B2NP (space group P-6m2) by LDA+SOC => energy of formation 0.09 eV per atom